First-principles data

Calculations on the point defect P_As (3-fold site) in As2Te3 (P-1) (1 in 20) with r²SCAN+D3(BJ) yield a substitution energy of 0.41 eV. Calculations on the (100) surface plane of W2Al5 (P4/mbm) (18.2 Å film) with optB86b-vdW yield a density of states within about 0.2 eV of the Fermi level of 0.493 states/eV per atom. With DFT-PBEsol, we obtain for the point defect Vac_Ba (q = 0) in BaSrPt (P3m1) (27-atom cell) a density of states within about 0.4 eV of the Fermi level of 0.517 states/eV per atom. With DFT-PBEsol, we obtain for Ca3SnPb2Hg3O6Cl6 (Cm) a mean electronic relative permittivity of 4.739 and a long-wavelength refractive index (mean over directions) of 2.177. Calculations on the point defect Ir_Mg (q = 0) (next to 1 Cu, 2 Ir, 5 La and 4 Mg) in Mg4La2IrCu (Amm2) (24-atom cell) with DFT-PBEsol yield a density of states within about 0.4 eV of the Fermi level of 0.606 states/eV per atom. With optB88-vdW, we obtain for the (110) surface plane of Cs2TcBr6 (Fm-3m) (11.1 Å film) a work function of 5.57 eV. Calculations on the point defect Vac_Cd (q = 0) (next to 4 Te) in Cd3Hg3S2Te4 (Pm) (24-atom cell, from the pure elements) with PET-MAD-S 1.6 (machine-learned potential) yield a formation energy of 2.15 eV. Calculations on the (110) surface plane of Mg2GeSiN4 (Pmn21) (8.4 Å film) with r²SCAN+D3(BJ)-ATM yield an ionization potential of 4.64 eV. Calculations on MgGaAlSe3Te (P1) with DFT-PBEsol (remark: doubtful) yield a hole mass (harmonic mean over directions) of 0.415 m_e. With DFT-HSE06, we obtain for the (010) surface plane of Ti5FeN6 (C2/m) (4.5 Å film) (remark: not the ground state) a density of states within about 0.2 eV of the Fermi level of 0.255 states/eV per atom, a spin polarisation near the Fermi level of 33.13 % and a largest spin moment on one atom of 3.349 μB. Calculations on NiAl2O4 (I41/amd) with DFT-r2SCAN yield a density of states within about 0.4 eV of the Fermi level of 0.432 states/eV per atom, a spin polarisation near the Fermi level of -100 % and a largest spin moment on one atom of 1.644 μB. With DFT-HSE06, we obtain for a neutral N vacancy in Hf8C5N3 (R-3m) (32-atom cell) a density of states within about 0.4 eV of the Fermi level of 0.179 states/eV per atom. With MACE-MPA-0 (machine-learned potential), we obtain for NiCuAl (I4mm) a bulk modulus of 145 GPa. Calculations on NbRh (P21/m) with DFT-r2SCAN yield a formation energy of -0.46 eV per atom. Calculations on Mg3Y3Rh2Zn (P-62m) with DFT-PBEsol yield a volume of 20.6 Å³ per atom. With DFT-r2SCAN, we obtain for the point defect Co_Pd in NbPdSi (Pnma) (1 in 8) a substitution energy of 0.30 eV.